Simulation summary

[DFT-PBEsol] wurtzite aluminum nitride, substitutional Zn impurity at the Al site, q = -1: distance from Zn to N (the 3 nearest N) = 2.00 Å, stretching force constant between Zn and N (the 3 nearest N) = 5.6 eV/Å², distance from Zn to N (the 4th nearest N) = 2.02 Å, stretching force constant between Zn and N (the 4th nearest N) = 4.8 eV/Å²
[dielectric-dependent r2SCAN hybrid on r2SCAN geometries] gallium antimonide (space group No. 216), full screw dislocation, Burgers vector 1/2⟨110⟩, line along ⟨110⟩, core structure: glide set, reconstructed with a double period, dipole array with cores 21 Å apart (remark: the same calculation in HSE06 missed its lab check): highest filled level above the bulk valence band (with a bulk gap of 0.7 eV) = 0.12 eV, lowest empty level above the bulk valence band (with a bulk gap of 0.7 eV) = 0.54 eV
[RPBE-D3//r2SCAN+rVV10] Si2H6 on fluorinated m-HfO2(001) (7.6 bridging F/nm²), associative (non-dissociative) adsorption at 0.95 nm⁻² (remark: not checked against measurements; one of several forms of this termination; the surface is metastable, as it has a lower form): adsorption energy (negative if bound) = -0.48 eV
[optB88-vdW//rev-vdW-DF2] Ta(CH3O)4 adsorbed on Al-terminated Al3Ta(110) (remark: the same calculation in rev-vdW-DF2 missed its lab check): formation energy (against Ta(s), CH4(g), H2O(g) and H2(g)) = -1.65 eV
[r2SCAN+rVV10] otherwise hydrogen-covered 4H-SiC(11-20), reaction Al(CH3)3(g) → Al(CH3)2* + CH3* (dissociative adsorption; Al(CH3)2 goes to the C atom and CH3 to the Si atom) at two bonded surface atoms (bare Si and bare C), 1.07 nm² simulation cell (remark: not checked against measurements): adsorption energy before reaction (negative if bound) = -0.90 eV, reaction energy (from the separated reactants to the product) = -3.30 eV
[HSE06-D3(BJ)//r2SCAN+rVV10] amorphous Si3N4 with 4.3 NH2 and 4.3 NH per nm², reaction N-[C3H7Cl2Si]* + Hf(NMe2)4 → N-Hf(NMe2)3* + [C3H7Cl2Si]NMe2 (Hf(NMe2)4 = tetrakis(dimethylamido)hafnium) at a full inhibitor layer of trichloro(propyl)silane (bound by Si(nPr)Cl3 + H* → SiC3H7Cl2* + HCl; 2.6 per nm²), less one molecule per cell,, 1.16 nm² cell (remark: not checked against measurements; a higher saddle may lie on the way; from a constrained structure, not a true saddle; its edge-sharing tetrahedra may be unusually reactive; one patch of a glass that a learned potential made; the slab has a lower form): transition-state energy (relative to the separated reactants) = 2.19 eV, activation barrier (from the adsorbed state) = 2.88 eV
[a collision-limit estimate on PBE0-D3(BJ) with Lindemann falloff] gas-phase reaction CHCCHCHCCH → CHCCHCHCC + H (remark: not checked against measurements): log10 of an upper bound on the rate constant in s⁻¹ (300 °C, in 100 Pa of N2) = -30.0
[RPBE on rescaled PBEsol geometries] cobalt aluminide (space group No. 221) (remark: not checked against measurements): bulk ballistic conductance per area at 300 K (along [1-21]) = 0.429 ×10¹⁵ S/m²
[rev-vdW-DF2] W(CO)6 adsorbed on Mo(110), with half a layer of O in threefold hollows (2×1), coverage 0.89 per nm², reacted: split into WC5O5 (on Mo and O) and CO (on Mo), 1 W-C bond opened (remark: not checked against measurements; other products may be lower): reactive adsorption energy from the gas (negative if exothermic) = -1.05 eV
[PBE0-D3(BJ)//ωB97X-D3(BJ)] gas-phase dissociation PH2(tBu) → PH2 + tBu (remark: not checked against measurements): bond dissociation energy at 0 K = 2.60 eV
[PBEsol on rescaled r2SCAN geometries] rhodium (space group No. 225), freestanding 0.66 nm thick membrane with (111) surface orientation, made, thickness: 3 atomic layers, adsorbate: O (ordered, top side only), coverage: 8 atoms/nm² (remark: not checked against measurements): adsorption energy per O atom (against ½ O2, negative if bound, without zero-point energy) = -1.93 eV
[transition-state theory on optB88-vdW//r2SCAN+rVV10 (no better than guessing on published processes)] bare Ru(0001) versus methylated amorphous SiO2 (a model of SiOCH), with 2.8 Si-CH3 and 1.4 OH per nm², initial uptake of RuO4 after the inhibitor iodoethane (100 Pa; a full layer wherever it stays), precursor gas at 10 Pa (remark: r2SCAN+rVV10 missed its lab check on sticking probabilities; first steps on ideal surfaces, not a film's selectivity; one patch of a glass that a learned potential made; the slab may have a lower form; this approach missed its lab check on selectivity; uptake on Ru(0001) may be too high; uptake on SiOCH may be too low): log10 of the uptake rate on Ru(0001) over that on SiOCH (150 °C) = 12.0, log10 of the uptake rate on Ru(0001) over that on SiOCH (250 °C) = 10.5, log10 of the uptake rate on Ru(0001) over that on SiOCH (350 °C) = 9.5
[ωB97M-V/SMD//B3LYP-D4 with 12 explicit outer waters] the aqueous equilibrium [Pb(NH3)2(H2O)2]²⁺ + NH3 ⇌ [Pb(NH3)3(H2O)2]²⁺ (remark: this method missed its lab check; the method's mean absolute error on like measurements is 1.8 log units): log10 of the binding constant at 25 °C = 2.3, standard Gibbs energy of reaction at 25 °C = -13.2 kJ/mol
[RPBE//rev-vdW-DF2] SiCl-covered Pt(111), periodic surface cell of 1.29 square nanometres (remark: the surface itself rearranges; at best metastable in rev-vdW-DF2): mean formation energy per adsorbate (8.6 per nm², against SiH4(g), HCl(g) and H2(g)) = -1.82 eV, mean formation energy per adsorbate (9.3 per nm², against SiH4(g), HCl(g) and H2(g)) = -1.64 eV
[PBE0-D3(BJ)] gaseous ScCp3: shortest Sc-C distance (centre to ligand) = 2.517 Å, longest Sc-C distance (centre to ligand) = 2.638 Å, intrinsic atomic orbital charge on the central Sc = 1.33 e, Bader charge on the central Sc = 1.83 e
[LAK] W(110)/a-HfO2/W(110) stack with 6.2 × 10¹⁴ cm⁻² of additional O, interface no. 2 (remark: one small model of the interface; the same calculation in HSE06 failed its lab check on electron barriers): hole barrier from the Fermi level to the oxide's VBM = 3.56 eV
[r2SCAN+rVV10] Al,Ge-codoped polar orthorhombic (Pca2_1) ZrO2 with Al on 6.25% and Ge on 3.12% of the cation sites and compensating vacancies on 1.56% of the O sites, fully relaxed Zr29Al2GeO63 supercell, one special quasi-random structure (remark: the polar phase is strongly distorted): density = 5.858 g/cm³, effective polar phonon frequency = 264 cm-1
[CCSD(T)//ωB97X-D3(BJ)] gas-phase dissociative electron attachment e⁻ + triazole → C2H2N3 (SMILES C1=NC=N[N]1) + H⁻, parent molecule: 1,2,4-triazole (remark: not checked against measurements): thermochemical threshold energy at 0 K = 3.90 eV
[LAK on r2SCAN geometries] amorphous InGaZnO4, O atom (bonded to 1 In and 2 Ga; to 1 In, 1 Ga and 1 Zn without the defect; 2.26 Å from the defect) at interstitial H (charge -1; as a hydroxyl; nearest metals Zn at 2.5 Å, Ga at 2.7 Å, Zn at 2.7 Å, In at 2.8 Å and Zn at 2.8 Å) (remark: such values missed their lab check; a learned potential made the glass; metals trap two of the electrons, and in HSE06 such forms are almost never as stable as charge +1; includes a lasting rearrangement of the glass): quadrupole coupling C_Q of ¹⁷O = 3.46 MHz
[r2SCAN+rVV10] Al-doped rutile TiO2 with 2 Al replacing Ti and 1 O vacancy per 8 formula units, most energetically favorable configuration examined, (100) film epitaxially constrained to the RuO2 lattice, symmetry P1 (remark: not checked against measurements; functionals give different space groups): effective coordination number of Ti = 5.1, largest displacement of Ti from its ideal site = 0.43 Å, largest displacement of O from its ideal site = 0.28 Å
[rev-vdW-DF2//r2SCAN+rVV10] hydroxylated m-ZrO2(-111) with 4.5 × 10¹⁴ bridging OH/cm², reaction [C4H10O3P]H* + Hf(NMe2)4 → [C4H10O3P]Hf(NMe2)3* + HNMe2 (Hf(NMe2)4 = tetrakis(dimethylamido)hafnium) at a full inhibitor layer of butylphosphonic acid (bound by BuPO3H2 + OH* → PC4H10O3* + H2O; 4.5 per nm²), less one molecule per cell,, 1.33 nm² periodic slab model (remark: not checked against measurements; the reference layer relaxed to a lower form; the top may be a constrained point on the way into the layer): transition-state energy (relative to the separated reactants) = -0.61 eV
[r2SCAN on HSE06 geometries] beta-Ga2O3 (space group C2/m), F on O's site next to a vacancy of Ga, charge -1, spin 1/2, on the Ga site with 4 O at a mean 1.84 Å and the O site with 3 Ga at a mean 1.91 Å, about Cs symmetry, nucleus: Ga with 6 O at 1.91 to 2.09 Å, 1.97 Å from the atom with the most spin, mean of 2 alike (remark: the isotropic part lacks core polarization; in a test radical the isotropic part was over 25% off the all-electron value): isotropic ⁶⁹Ga hyperfine coupling a = -90.3 MHz, axial ⁶⁹Ga hyperfine coupling b (A∥ = a + 2b) = -0.82 MHz
[ωB97M-V//ωB97X-D3(BJ)] gas-phase dissociative ionization e⁻ + InH3(OMe2) → InH3⁺ (as loosely held pieces) + Me2O + 2 e⁻ (remark: not checked against measurements): thermochemical threshold energy at 0 K = 10.22 eV
[r2SCAN+rVV10] single In atom on freestanding 1T-PtS2 monolayer with two S vacancies at nearest sites on opposite faces, adsorption minimum, periodically repeated 46-atom sheet: highest filled level relative to the vacuum (on the atom's side) = -5.54 eV, lowest empty level relative to the vacuum (on the atom's side) = -4.94 eV
[RPBE//PBE0-D3(BJ)] gas-phase reaction SiCl(CH3)3 → Si(CH2)(CH3)2 + HCl (remark: not checked against measurements): reaction enthalpy at 298 K = 286.6 kJ/mol
[RPBE//rev-vdW-DF2] the reaction HI* → H* + I* on Ru(0001) precovered with 5.9 I per nm², 1.02 nm² cell (remark: the clean surface's value is doubtful; the saddle is mainly another motion than the bond's breaking): energy of the transition state less that on the clean surface, both relative to the gas = 0.54 eV
[DFT-PBEsol] TaSi2 (space group P6222), randomly placed Si atoms on Ta sites, 3.2 per 100 lattice sites, or 10% of the Ta sites (remark: many defects may have changed form on relaxing): density = 8.58 g/cm³, volume change from the perfect crystal with as many sites (uncertain by 0.5 points or more) = 0.3 %
[ωB97M(2)//PBE0-D3(BJ)] gas-phase reaction OsCp2 + HF → OsCpF + CpH (remark: not checked against measurements): reaction enthalpy at 298 K = 274.9 kJ/mol
[ωB97M-V/SMD//B3LYP-D4] NH3-mediated Si–O bond hydrolysis in SiF3–OSiH3 (SiO2 cluster model) in water, 3 additional explicit H₂O, etchant at 1 mol L⁻¹, associative reaction path (remark: this method missed its lab check; no saddle was found, so a constrained structure stands in for it): electronic energy of the first transition state relative to the separated reactants (Si-O forms) = -28.9 kJ/mol
[DFT (LDA)] rutile TiO2 with 2 La for Ti and 1 O vacancy in 8 formula units, lowest arrangement found, (101) film clamped to the lattice of MoO2, space group P1 (remark: not checked against measurements; the rutile cell is probably only metastable; the rutile cell is partly reconstructed; for one orientation of the dopants): computed band gap = 2.80 eV
[rev-vdW-DF2 on r2SCAN+rVV10 geometries] single Mo atom on unsupported single-vacancy (SV) graphene, one C removed and the 3 vacancy-edge atoms exchanged for N (remark: the same calculation in r2SCAN+rVV10 missed its lab check): binding energy (at its deepest site, against the free atom, positive if bound) = 4.75 eV, energy relative to the free atom (at the transition state for passing through) = -2.27 eV, energy relative to an adatom on the pristine sheet (at its deepest site) = -4.40 eV, energy relative to an adatom on the pristine sheet (at the transition state for passing through) = -1.92 eV
[r2SCAN+rVV10] B1-phase AlN with Sc occupying 16.7% of cation sites, fully relaxed Al40Sc8N48 supercell, one special quasi-random structure (remark: this method missed its lab check): energy relative to the wurtzite phase = 173.5 meV per formula unit